harmonic transition-state theory on RPBE//rev-vdW-DF2 gives the reaction SiF2* → SiF* + F* on Ni-terminated δ-Ni2Si(100) (axes b < a < c) a log10 of the forward rate constant in s⁻¹ (200 °C) of 2.0, a log10 of the forward rate constant in s⁻¹ (300 °C) of 3.8, a log10 of the forward rate constant in s⁻¹ (400 °C) of 5.1, a log10 of the backward rate constant in s⁻¹ (300 °C, per site at unit coverages) of 6.9 and a log10 of the reaction probability per collision from the gas (300 °C) of 0.0.
harmonic transition-state theory on RPBE//rev-vdW-DF2 gives Pt(CH3)_ad → Pt(CH2)_ad + H_ad on PtSi (011) (Si-terminated, axes b < a < c) (remark: the barrier may be too low, as DFT didn't follow the whole path) a log10 of the forward rate constant in s⁻¹ (200 °C) of 2.7, a log10 of the forward rate constant in s⁻¹ (300 °C) of 4.3, a log10 of the forward rate constant in s⁻¹ (400 °C) of 5.5 and a log10 of the backward rate constant in s⁻¹ (300 °C, per site at unit coverages) of 8.4.
harmonic transition-state theory on r²SCAN+rVV10//rev-vdW-DF2 gives the reaction Ru(C2H5)Cp(CO)2* + O* → Ru(C2H4)Cp(CO)2* + OH* on Ru(0001) precovered with 7.5 O per nm² (periodic surface cell of 1.59 square nanometres) (remark: the same calculation in rev-vdW-DF2 missed its lab check on clean surfaces' barriers; an adsorbed state may be short-lived; may be too fast, as any rise to the separated fragments isn't counted) a log10 of the forward rate constant in s⁻¹ (200 °C, per site at unit coverages) of -2.7, a log10 of the forward rate constant in s⁻¹ (300 °C, per site at unit coverages) of 0.1 and a log10 of the forward rate constant in s⁻¹ (400 °C, per site at unit coverages) of 2.1.
harmonic transition-state theory on rev-vdW-DF2 gives cleavage of hydrogen from surface-bound COH, with CO and H both staying adsorbed, on Mo3Si(110) terminated by silicon (remark: this method missed its lab check on barriers) a log10 of the forward rate constant in s⁻¹ (200 °C) of 9.9, a log10 of the forward rate constant in s⁻¹ (300 °C) of 10.4, a log10 of the forward rate constant in s⁻¹ (400 °C) of 10.8 and a log10 of the backward rate constant in s⁻¹ (300 °C, per site at unit coverages) of 0.3.
harmonic transition-state theory on r²SCAN+rVV10//rev-vdW-DF2 predicts that Al(CH3)Cl2* ⟶ Al(CH3)Cl* + Cl* at the Al-terminated (110) facet of γ-phase TiAl (remark: the same calculation in rev-vdW-DF2 missed its lab check on barriers; the slab's lower magnetic state isn't used) has a log10 of the forward rate constant in s⁻¹ (200 °C) of 10.1, a log10 of the forward rate constant in s⁻¹ (300 °C) of 10.6, a log10 of the forward rate constant in s⁻¹ (400 °C) of 11.0, a log10 of the backward rate constant in s⁻¹ (300 °C, per site at unit coverages) of 12.1 and a log10 of the reaction probability per collision from the gas (300 °C) of 0.0.
harmonic transition-state theory on optB88-vdW//rev-vdW-DF2 predicts that the reaction Al(C2H5)Cl* → Al(C2H5)* + Cl* on Al/Ni-terminated NiAl(110) (remark: the same calculation in rev-vdW-DF2 missed its lab check on barriers; no saddle was found on the path) has a log10 of the forward rate constant in s⁻¹ (200 °C) of 8.0, a log10 of the forward rate constant in s⁻¹ (300 °C) of 9.0 and a log10 of the forward rate constant in s⁻¹ (400 °C) of 9.7.
harmonic transition-state theory on RPBE//rev-vdW-DF2 predicts that the reaction NbCp2* + H* → Nb(Cp)* + CpH* on Si-terminated NbSi2(10-12) (remark: a lower path, on which other bonds change too, may exist; the barrier may be far too high, as the path may not begin at the reactant's lowest pose; only an estimate, as no saddle converged) has a log10 of the forward rate constant in s⁻¹ (200 °C, per site at unit coverages) of 0.2, a log10 of the forward rate constant in s⁻¹ (300 °C, per site at unit coverages) of 2.5, a log10 of the forward rate constant in s⁻¹ (400 °C, per site at unit coverages) of 4.1 and a log10 of the backward rate constant in s⁻¹ (300 °C, per site at unit coverages) of -8.8.
harmonic transition-state theory on RPBE//rev-vdW-DF2 gives the H-transfer step from adsorbed BH3 to the Mo(321) surface, BH3* → BH2* + H* a log10 of the forward rate constant in s⁻¹ (200 °C) of 13.0, a log10 of the forward rate constant in s⁻¹ (300 °C) of 13.1, a log10 of the forward rate constant in s⁻¹ (400 °C) of 13.1, a log10 of the backward rate constant in s⁻¹ (300 °C, per site at unit coverages) of 6.6 and a log10 of the reaction probability per collision from the gas (300 °C) of 0.0.
harmonic transition-state theory on r²SCAN+rVV10//rev-vdW-DF2 predicts that the reaction chain-C6* → CCCCC* + C* on Si-terminated tetragonal WSi2(112) (chain-C6: a chain of bare carbon atoms) (remark: the same calculation in rev-vdW-DF2 missed its lab check on barriers; the surface itself rearranges; only an estimate, as no saddle converged) has a log10 of the forward rate constant in s⁻¹ (200 °C) of -7.3, a log10 of the forward rate constant in s⁻¹ (300 °C) of -3.6, a log10 of the forward rate constant in s⁻¹ (400 °C) of -1.0 and a log10 of the backward rate constant in s⁻¹ (300 °C, per site at unit coverages) of 2.3.
harmonic transition-state theory on optB88-vdW//rev-vdW-DF2 predicts that the H-transfer step from adsorbed CCHCHCHCHO to the Rh(211) surface, CCHCHCHCHO* → CCHCHCHCO* + H* (remark: the same calculation in rev-vdW-DF2 missed its lab check on barriers) has a log10 of the forward rate constant in s⁻¹ (200 °C) of 7.8, a log10 of the forward rate constant in s⁻¹ (300 °C) of 8.8, a log10 of the forward rate constant in s⁻¹ (400 °C) of 9.4 and a log10 of the backward rate constant in s⁻¹ (300 °C, per site at unit coverages) of 5.1.
harmonic transition-state theory on r²SCAN+rVV10//rev-vdW-DF2 predicts that COH(ads) → OH(ads) + C(ads) on mixed-terminated (Si/Ti) Ti5Si3(0001) (remark: the same calculation in rev-vdW-DF2 missed its lab check on barriers; run without spin, with rev-vdW-DF2's change with spin added; the program warned about an electronic state) has a log10 of the forward rate constant in s⁻¹ (200 °C) of 8.2, a log10 of the forward rate constant in s⁻¹ (300 °C) of 9.0, a log10 of the forward rate constant in s⁻¹ (400 °C) of 9.7 and a log10 of the backward rate constant in s⁻¹ (300 °C, per site at unit coverages) of -13.0.
harmonic transition-state theory on RPBE//rev-vdW-DF2 predicts that the Cl-transfer step from adsorbed SiHCl to the Ir(111) surface, SiHCl* → SiH* + Cl* has a log10 of the forward rate constant in s⁻¹ (200 °C) of 10.8, a log10 of the forward rate constant in s⁻¹ (300 °C) of 11.2, a log10 of the forward rate constant in s⁻¹ (400 °C) of 11.4 and a log10 of the backward rate constant in s⁻¹ (300 °C, per site at unit coverages) of 10.8.
harmonic transition-state theory on rev-vdW-DF2 gives the elementary step *AlO → *Al + *O on W(110) (remark: this method missed its lab check on barriers) a log10 of the forward rate constant in s⁻¹ (200 °C) of 11.9, a log10 of the forward rate constant in s⁻¹ (300 °C) of 12.0, a log10 of the forward rate constant in s⁻¹ (400 °C) of 12.1 and a log10 of the backward rate constant in s⁻¹ (300 °C, per site at unit coverages) of 8.7.
harmonic transition-state theory on optB88-vdW//rev-vdW-DF2 predicts that SiI4* → SiI3* + I* on Si-terminated TiSi(210) (b < c < a) (remark: the same calculation in rev-vdW-DF2 missed its lab check on barriers; an adsorbate has partly split; it probably has a faster way to split) has a log10 of the forward rate constant in s⁻¹ (200 °C) of 11.6, a log10 of the forward rate constant in s⁻¹ (300 °C) of 11.7, a log10 of the forward rate constant in s⁻¹ (400 °C) of 11.8 and a log10 of the backward rate constant in s⁻¹ (300 °C, per site at unit coverages) of 8.9.
harmonic transition-state theory on rev-vdW-DF2 gives the reaction Ta(N(CH3)2)(NH3)* → Ta(N(CH3)2)(NH2)* + H* on N-terminated ε-TaN(10-11) (remark: this method missed its lab check on barriers) a log10 of the forward rate constant in s⁻¹ (200 °C) of 6.3, a log10 of the forward rate constant in s⁻¹ (300 °C) of 7.4, a log10 of the forward rate constant in s⁻¹ (400 °C) of 8.1 and a log10 of the backward rate constant in s⁻¹ (300 °C, per site at unit coverages) of -5.1.
harmonic transition-state theory on RPBE//rev-vdW-DF2 gives the dissociation step *AlH(CH3)Br → *AlHBr + *CH3 on the (111) facet of Al3Sc terminated by both Al and Sc a log10 of the forward rate constant in s⁻¹ (200 °C) of 4.1, a log10 of the forward rate constant in s⁻¹ (300 °C) of 5.5, a log10 of the forward rate constant in s⁻¹ (400 °C) of 6.5, a log10 of the backward rate constant in s⁻¹ (300 °C, per site at unit coverages) of 7.8 and a log10 of the reaction probability per collision from the gas (300 °C) of -3.0.
harmonic transition-state theory on r²SCAN+rVV10//rev-vdW-DF2 predicts that ring-opening reaction of cyclo[C(O)CCHCHCH]* to adsorbed CHCHCHCCO over Cu(111) (remark: the same calculation in rev-vdW-DF2 missed its lab check on barriers) has a log10 of the forward rate constant in s⁻¹ (200 °C) of -1.2, a log10 of the forward rate constant in s⁻¹ (300 °C) of 1.4, a log10 of the forward rate constant in s⁻¹ (400 °C) of 3.3 and a log10 of the backward rate constant in s⁻¹ (300 °C) of 5.6.
harmonic transition-state theory on RPBE//rev-vdW-DF2 predicts that SiH2N(CH3)2* dissociation to SiHN(CH3)2* + H* over the Ru/Si-terminated CsCl-type RuSi(110) slab has a log10 of the forward rate constant in s⁻¹ (200 °C) of 8.8, a log10 of the forward rate constant in s⁻¹ (300 °C) of 9.7, a log10 of the forward rate constant in s⁻¹ (400 °C) of 10.3 and a log10 of the backward rate constant in s⁻¹ (300 °C, per site at unit coverages) of 10.4.
harmonic transition-state theory on r²SCAN+rVV10//rev-vdW-DF2 predicts that the surface dissociation step AlH(CH3)F* + * → AlH(CH3)* + F* on Al/Ir-terminated IrAl(110) (remark: the same calculation in rev-vdW-DF2 missed its lab check on barriers; a bond is so stretched that an adsorbate may be little more than its pieces; the saddle has no imaginary mode on a rigid slab) has a log10 of the forward rate constant in s⁻¹ (200 °C) of 1.8, a log10 of the forward rate constant in s⁻¹ (300 °C) of 3.8, a log10 of the forward rate constant in s⁻¹ (400 °C) of 5.2 and a log10 of the backward rate constant in s⁻¹ (300 °C, per site at unit coverages) of 11.9.
harmonic transition-state theory on rev-vdW-DF2 gives the reaction HCN* → CH* + N* on Mo/N-terminated β-Mo2N(001) (remark: this method missed its lab check on barriers) a log10 of the forward rate constant in s⁻¹ (200 °C) of -5.2, a log10 of the forward rate constant in s⁻¹ (300 °C) of -2.0, a log10 of the forward rate constant in s⁻¹ (400 °C) of 0.3, a log10 of the backward rate constant in s⁻¹ (300 °C, per site at unit coverages) of -10.8 and a log10 of the reaction probability per collision from the gas (300 °C) of 0.0.
harmonic transition-state theory on r²SCAN+rVV10//rev-vdW-DF2 gives the H-transfer step from adsorbed CH3CHCHC to the Ni(111) surface, CH3CHCHC* → CH3CCHC* + H* (remark: the same calculation in rev-vdW-DF2 missed its lab check on barriers) a log10 of the forward rate constant in s⁻¹ (200 °C) of 9.8, a log10 of the forward rate constant in s⁻¹ (300 °C) of 10.4, a log10 of the forward rate constant in s⁻¹ (400 °C) of 10.9 and a log10 of the backward rate constant in s⁻¹ (300 °C, per site at unit coverages) of 8.6.
harmonic transition-state theory on RPBE//rev-vdW-DF2 gives the reaction Al(CH3CH(CH2)CH3)2(EtCp)* → Al(CH3CH(CH2)CH3)(EtCp)* + CH3CH(CH2)CH3* on Al/Co-terminated CoAl(110) (remark: the program warned about an electronic state) a log10 of the forward rate constant in s⁻¹ (200 °C) of 9.5, a log10 of the forward rate constant in s⁻¹ (300 °C) of 10.0, a log10 of the forward rate constant in s⁻¹ (400 °C) of 10.4, a log10 of the backward rate constant in s⁻¹ (300 °C, per site at unit coverages) of 3.1 and a log10 of the reaction probability per collision from the gas (300 °C) of -7.4.
harmonic transition-state theory on rev-vdW-DF2 predicts that decomposition of adsorbed Al(CH3)I to adsorbed AlI and adsorbed CH3 on Al-terminated θ-CuAl2(001) (remark: this method missed its lab check on barriers) has a log10 of the forward rate constant in s⁻¹ (200 °C) of 5.7, a log10 of the forward rate constant in s⁻¹ (300 °C) of 6.8, a log10 of the forward rate constant in s⁻¹ (400 °C) of 7.6 and a log10 of the backward rate constant in s⁻¹ (300 °C, per site at unit coverages) of 8.5.
harmonic transition-state theory on rev-vdW-DF2 gives Ti(N(CH3)2)Cl2* → TiCl2* + N(CH3)2* on the N/Ti-terminated TiN(100) surface (remark: this method missed its lab check on barriers) a log10 of the forward rate constant in s⁻¹ (200 °C) of -4.4, a log10 of the forward rate constant in s⁻¹ (300 °C) of -1.4, a log10 of the forward rate constant in s⁻¹ (400 °C) of 0.7 and a log10 of the backward rate constant in s⁻¹ (300 °C, per site at unit coverages) of 6.1.